First-principles data

Crystal	System	Theory	Remark	Result
a-SiO$_2$ with 4.1 F/nm²	ligand transfer F* + NbCl5 → Cl* + NbFCl4, which hands Cl to a top Si atom (originally bonded to 3 O and 1 F), lateral cell area of 1.45 nm²	ωB97M-V//r2SCAN+rVV10	not checked against measurements; one patch of a glass that a learned potential made; the surface is metastable, as it has a lower form	ΔE$_{ads}$ before reaction (negative if bound) -0.74 eV; reaction energy from the separated reactants to the separated products 0.26 eV; reaction energy from the separated reactants to the adsorbed products, before desorption -0.21 eV; reaction energy of the product desorption step 0.47 eV
a-HfO$_2$ (6.7 OH/nm²)	reaction O-H* + AlMe2Cl → O-AlMeCl* + CH4 (first ligand exchange), periodic cell with a 1.19 nm² cross section	r2SCAN+rVV10	one patch of a glass that a learned potential made; other bonds change too	saddle-point distance R(H···C) of the bond formed in the reaction 1.32 Å; saddle-point distance R(Al···O) of the bond formed in the reaction 1.77 Å; TS bond length of the scissile O-H bond 1.32 Å; TS bond length of the scissile Al-C bond 2.12 Å; lower limit of the transition-state imaginary vibrational frequency 912 cm^-1